Computed values

Calculations on gaseous Mo(O)HCl⁻ (doublet, anion of: chlorohydridooxomolybdenum) with ωB97M-V//ωB97X-D3(BJ) yield a ΔE_elec (quartet − doublet) of 0.23 eV.
With r2SCAN-D4//ωB97X-D3(BJ), we obtain for gaseous Hf(NH3)⁺ (doublet, cation of: amminehafnium) a ΔE_elec (quartet − doublet) of 0.19 eV.
With B2GP-PLYP-D3(BJ)//ωB97X-D3(BJ), we obtain for gaseous RuF3Cl⁺ (doublet, cation of: chlorotrifluororuthenium) (remark: a ground state's spin is unsure) a ΔE_elec (quartet − doublet) of 0.17 eV.
With r2SCAN-D4//ωB97X-D3(BJ), we obtain for gaseous OsOF2⁺ (doublet, cation of: difluorooxoosmium) a ΔE_elec (quartet − doublet) of 0.42 eV.
With B2GP-PLYP-D3(BJ)//ωB97X-D3(BJ), we obtain for gaseous Cr(CO)5⁺ (doublet, cation of: pentacarbonylchromium) (remark: a ground state's spin is unsure) a ΔE_elec (quartet − doublet) of 0.43 eV.
Calculations on gaseous TiS⁻ (doublet, anion of: titanium monosulfide) with B2GP-PLYP-D3(BJ)//ωB97X-D3(BJ) yield a ΔE_elec (quartet − doublet) of 0.43 eV.
Calculations on gaseous IrI(CO)⁺ (doublet, cation of: carbonyliodoiridium) with r2SCAN-D4//ωB97X-D3(BJ) yield a ΔE_elec (quartet − doublet) of 0.73 eV.
With PBE0-D3(BJ)//ωB97X-D3(BJ), we obtain for gaseous TaEtCl (name: chloro(ethyl)tantalum) (remark: a ground state's spin is unsure) a ΔE_elec (quartet − doublet) of -0.05 eV.